zinc-blende InP (F4̄3m, #216), Mg_In–Vac_P, charge +2, atom: In with 3 P at 2.49 to 2.50 Å, 3.1 Å from the defect; HSE06 ΔSCF on r2SCAN geometries (remark: such values missed their lab check, which had only other elements; one k-point can split like atoms by about 0.3 eV); In 3d XPS chemical shift relative to the defect-free host: 1.14 eV
Si₀.₅Ge₀.₅(100)-(2×1) surface, each dimer atom capped by one Cl, etch step (*Ge)2(*GeCl)SiCl + Cl(g) → (*Ge)(*GeCl)SiCl2 + *Ge• (Cl• breaking the Si-Ge back bond, from the Si side), Si site with initial d(Si–Cl) = 2.04 Å and d(Si–Ge) = 2.38, 2.39, 2.46 Å, 1.22 nm² supercell; r2SCAN+rVV10 (remark: one random arrangement of the alloy; the saddle may be that of another motion); ΔE_ZPE for the barrier measured from the adsorbed state: 0.00 eV
low-density a-SiO₂, one NO molecule, transition-state structure in one cell's limiting constriction, whose centre lies 3.23 Å from the nearest atom of the undistorted network, shortest contact 3.22 Å from guest N to host O; r2SCAN+rVV10 (remark: the glass is a bond-switching model; the search can miss sites where the gas takes an electron or reacts; the top is approximate, as no saddle converged); harmonic vibrational frequency of the guest's highest mode with the glass atoms frozen: 1990 cm-1; 2nd highest harmonic frequency of the guest (host atoms fixed): 80 cm-1; harmonic wavenumber ν̃ of the 3rd highest guest mode in a rigid glass matrix: 50 cm-1; 4th highest harmonic vibrational wavenumber of the guest in the rigid glass: 40 cm-1
hydroxylated monoclinic HfO2(001), with 7.6 bridging OH per nm², Al atom (in AlCl2; bonded to 2 Cl, and to 3 O of the surface) of the adsorbed product of the step O-H* + AlCl3 → O-AlCl2* + HCl, coverage 0.95 per nm²; r2SCAN on r2SCAN+rVV10 geometries (remark: the product may have lower forms); Q_Bader of Al (ground state): 2.46 e; Bader charge of Al with the core hole (hole charge included): 2.78 e; adsorbate Bader electron gain in the core-hole state (overstates charge transfer): 0.34
gaseous GaCl2, name: gallium dichloride; binary-encounter-Bethe (BEB) theory on G0W0 levels//ωB97X-D3(BJ) (remark: not checked against measurements); electron energy at the ionization cross section maximum: 69 eV
P substituting for Si at the coincidence interface of C54 TiSi2(001) with Ti-terminated TiN(111), substituting for Si 1.2 Å from the interface plane, one solute atom per 1.38 nm², matched at 7:19 surface cells, rotated by 4.2°, TiN strained by -3.1% and -3.6%, with a the shortest axis and c the longest; r²SCAN (remark: not checked against measurements; an idealized interface, with no sites tried inside the TiN; may not be fully relaxed; the host has moments that may be an artifact; the interface was relaxed in a higher electronic state); energy change on moving the solute from a substitutional site in bulk TiSi₂ to the segregation site: -0.05 eV
Ru(dmpd)2 adsorbed on Ru(0001) precovered with 0.6 dmpd per nm², 1.59 nm² cell, dmpd: 2,4-dimethylpentadienyl; optB88-vdW//rev-vdW-DF2 (remark: the same calculation in rev-vdW-DF2 missed its lab check on clean surfaces); adsorption energy ΔE_ads (exothermic negative): -1.27 eV; weakening of adsorption relative to the clean surface (positive if weaker): 0.15 eV
bare θ-TaN(0001), ending in Ta, ordered monolayer of the amine C8H19N (R-NH2 → RNH2*, R = octyl), 4.48 molecules per nm², 1 per cell; BEEF-vdW on rev-vdW-DF2 geometries (remark: this kind of calculation missed its lab check; such changes were mostly too negative); work function shift relative to the uncoated surface: -2.80 eV